{"compound": "Ca3CuIn3Si2", "space_group": "P31m", "system": "neutral O interstitial, 27-atom cell", "method": "OFR2", "DOS within ~0.4 eV of E_F [states/eV per atom]": 0.281}
{"compound": "Ga15SeN16", "space_group": "R3m", "method": "r²SCAN", "highest spin magnetic moment among all atomic sites [μ_B]": 0.426}
{"compound": "cubic Rh2CoAl", "space_group": "Fm-3m, no. 225", "system": "(110) facet, film thickness 6.3 Å", "method": "r²SCAN", "net spin moment [μB/atom]": 0.81}
{"compound": "monoclinic Ag2GaAl6", "space_group": "C2/m, no. 12", "system": "(100) facet, film thickness 16.9 Å", "method": "r²SCAN-L", "calculated bandgap energy [eV]": 0.00}
{"compound": "orthorhombic TaWN2", "space_group": "Cmc2_1, no. 36", "system": "(010) facet, film thickness 8.7 Å", "method": "HSE", "calculated bandgap energy [eV]": 0.00}
{"compound": "LaMn7O12", "space_group": "Im-3", "system": "Co substituting for Mn (4-fold site), 1 in 14", "method": "GGA-PBEsol", "DOS within ~0.4 eV of E_F [states/eV per atom]": 0.446, "degree of spin polarisation around E_F [%]": -20.66, "net μ_spin per cell [μ_B]": 50.66, "highest spin magnetic moment among all atomic sites [μ_B]": 3.445}
{"compound": "orthorhombic CrInSe3", "space_group": "Cmc2_1, no. 36", "method": "rev-vdW-DF2", "net spin moment [μB/atom]": 0.60}
{"compound": "monoclinic MgAl2GeO6", "space_group": "C2/c, no. 15", "system": "In incorporated on the Mg sublattice, sublattice concentration 1/4", "method": "r²SCAN", "net μ_spin per cell [μ_B]": 1, "highest spin magnetic moment among all atomic sites [μ_B]": 0.316}